thallium gallium telluride (TlGaTe2) (I4/mcm); DFT (PBEsol); ΔHf -0.3 eV atom⁻¹
SnGeSe4 (C2/m); rVV10 (remark: doubtful: it includes the strain energy of another functional's geometry); ΔHf -0.1 eV atom⁻¹
Ni2Au2In3Sn3 (P3m1); DFT (PBE) (remark: doubtful: it includes the strain energy of another functional's geometry); ΔHf -0.2 eV atom⁻¹
Ti2HfVO8 (Pm); revTPSS (remark: doubtful: it includes the strain energy of another functional's geometry); ΔHf -2.8 eV atom⁻¹
intermetallic SrPdPt4 (P-6m2); DFT (PBEsol); ΔHf -0.5 eV atom⁻¹
molybdenum tungsten sulfide (MoWS4) (C2/m); vdW-DF-C09 (remark: doubtful: it includes the strain energy of another functional's geometry); ΔHf -1.1 eV atom⁻¹
hafnium platinum silicide (HfPtSi2) (Pmc21); DFT (PBE) (remark: doubtful: it includes the strain energy of another functional's geometry); ΔHf -0.5 eV atom⁻¹
RhCo2 (P-6m2); MACE-MPA-0 (machine-learned potential); ΔHf 0.1 eV atom⁻¹
intermetallic Ti3TaAl8 (Cm); PET-OMAD-S (machine-learned potential); ΔHf -0.4 eV atom⁻¹
GaB3Sb3P (R3m); MACE-MPA-0 (machine-learned potential); ΔHf 0.2 eV atom⁻¹
In5P2As3 (R3m); DFT (LDA) (remark: doubtful: it includes the strain energy of another functional's geometry); ΔHf -0.2 eV atom⁻¹
Sn2GeSe6 (C2/m), two-dimensional crystal, layer count 1; DFT (r2SCAN) (remark: doubtful: it includes the strain energy of another functional's geometry); ΔHf -0.3 eV atom⁻¹
intermetallic MoRu (P-6m2); PET-OMat-S (machine-learned potential); ΔHf 0.1 eV atom⁻¹
MnFe2Ni (P4/mmm); PET-OMat-S (machine-learned potential); ΔHf 0.0 eV atom⁻¹
magnesium aluminum selenide (MgAl2Se4) (Fd-3m); DFT (PBEsol); ΔHf -0.9 eV atom⁻¹
K4ZnCSe (R3m); r²SCAN+SOC (remark: doubtful: it includes the strain energy of another functional's geometry); ΔHf -0.1 eV atom⁻¹
SnGe2Se3 (P3m1); SevenNet-l3i5 (machine-learned potential); ΔHf -0.3 eV atom⁻¹
yttrium scandium gallium nitride (YScGa2N4) (P2/m); DFT (LDA); ΔHf -1.2 eV atom⁻¹
lithium hafnium fluoride (Li2HfF6) (P-31m); DFT (PBEsol) (remark: doubtful: it includes the strain energy of another functional's geometry); ΔHf -3.5 eV atom⁻¹
cobalt gallium arsenide (Co2GaAs) (P21); DFT (PBE); ΔHf -0.2 eV atom⁻¹
Mg2Zn2SSeTe2 (Pm); RPBE (remark: doubtful: it includes the strain energy of another functional's geometry); ΔHf -0.8 eV atom⁻¹
MgSiP2 (Pna21); DFT (PBEsol); ΔHf -0.4 eV atom⁻¹
intermetallic AgAu (P4/mmm); DFT (r2SCAN) (remark: doubtful: it includes the strain energy of another functional's geometry); ΔHf -0.1 eV atom⁻¹; vs observed: Ag0.5Au0.5 (alloy, Fm-3m): formation enthalpy -0.0412 eV/atom (solid solution)
Ti4AlCN2 (P3m1); DFT (PBEsol); ΔHf -1.4 eV atom⁻¹